DFT results

compound  space group  system  method  remark  magnetic moment per atom [Bohr magnetons per atom]
tetragonal Sr₃MnFeO₇  I4mm, no. 107  -  r2SCAN  -  0.57
Mn2V3GaS8  R-3m  -  HISS  not the ground state  1.14
cubic NbCo₂Pt  Fm3̄m, no. 225  -  AM05+SOC  -  0.21
monoclinic Sc₂CrMnCSi₂  Cm, no. 8  Cm order with 33% unlike pairs  PBEsol  -  0.10
tetragonal Y₂MnNi₄P₃  P4̄m2, no. 115  -  LDA  -  0.32
BaFe2Sb4O14  C2/c  -  PBEsol  -  0.38
tetragonal GdPd₂Si₂  I4/mmm, no. 139  -4.5% uniaxial strain along [001]  PBEsol+SOC  -  1.40
orthorhombic MnCo₃Pd  Imm2, no. 44  -2.4% biaxial strain in the (010) plane  PBEsol  doubtful  0.53
V4Mo3Fe  P4/mmm  -  r2SCAN  doubtful  0.06
MnAlSn  P4/nmm  spins up-down-up-down  PBEsol  -  0.00
trigonal diiron silicide  P3̄m1, no. 164  -0.5% biaxial strain in the (0001) plane  LDA  -  0.64
monoclinic FePt₂Pd₆  C2/m, no. 12  -  LDA  -  0.52